DFT results

We ran r2SCAN meta-GGA on C migration by the interstitial mechanism in Nb2N in P-31m (at rest C takes a site of N and pushes that atom out, at the highest saddle for diffusion within the (001) plane, C next to 6 Nb) and found that its ħω of C (softer of two modes perpendicular to the path, fixed host) is 47 meV and its higher C vibrational frequency ħω normal to the jump path in a rigid host lattice is 117 meV.
When C migration by the interstitial mechanism in TaB2 in P6/mmm (at the highest saddle for diffusion in three dimensions, C next to 3 B) is calculated with r2SCAN meta-GGA (remark: the real crystal is probably full of vacancies, unlike this ideal one), the ħω of C (softer of two modes perpendicular to the path, fixed host) is 103 meV and the higher C vibrational frequency ħω normal to the jump path in a rigid host lattice is 104 meV.
We ran r2SCAN meta-GGA on interstitial C in NTa in P-62m, No. 189 (energetically preferred kick-out site, C on the N site with the N atom pushed off-lattice, C coordinated by 5 Ta) and found that its ħω_min of the three C normal modes (frozen host) is 84 meV, its second-lowest of the three local vibrational mode energies of C (host atoms fixed) is 86 meV and its vibrational quantum hν of C in a rigid host (stiffest of three modes) is 93 meV.